La2O6U (P-3m1) | PBEsol | ΔH_f -3.4 eV/atom
Al2CuNi2 (P3m1) | TM (remark: doubtful: it includes the strain energy of another functional's geometry) | ΔH_f -0.3 eV/atom
SSc2Te (P6_3/mmc) | r²SCAN+SOC (remark: doubtful: it includes the strain energy of another functional's geometry) | ΔH_f -1.8 eV/atom
AuBiIn (P6_3mc) | PBEsol | ΔH_f -0.1 eV/atom
Cu2Sn3 (P63/mmc) | PBEsol | ΔH_f 0.0 eV/atom
CsHg2Se4Tl (I222) | PET-MAD-S 1.6+D3(BJ) (machine-learned potential) | ΔH_f -0.6 eV/atom
CsMo3S3 (P6_3/m) | r²SCAN+rVV10 (remark: doubtful: it includes the strain energy of another functional's geometry) | ΔH_f -1.0 eV/atom
LuSeO3F (P21/m) | SevenNet-l3i5 (machine-learned potential) | ΔH_f -2.5 eV/atom
NiRhTaZn (I-4m2) | r²SCAN+rVV10 | ΔH_f -0.4 eV/atom
orthorhombic PdS2 (Pbca), sheet, 1 layer | PET-OMat-S (machine-learned potential) (remark: doubtful: it includes the strain energy of another functional's geometry) | ΔH_f -0.3 eV/atom
C2Ca2Ni (P-3m1) | PBEsol | ΔH_f -0.1 eV/atom
NbNi2 (P6_3/mmc) | HSE06 (remark: doubtful: it includes the strain energy of another functional's geometry) | ΔH_f 0.0 eV/atom
In2MgRh (Cmcm) | HSE06 (remark: doubtful: it includes the strain energy of another functional's geometry) | ΔH_f -0.5 eV/atom
BMoNi (P4/nbm) | PET-OMat-S (machine-learned potential) | ΔH_f -0.2 eV/atom
NiPd3Se8 (C2/m), free-standing 2D crystal, 1 layer | r²SCAN+D3(BJ) | ΔH_f -0.2 eV/atom
Mg2YNi (Cmcm) | LDA (remark: doubtful: it includes the strain energy of another functional's geometry) | ΔH_f -0.2 eV/atom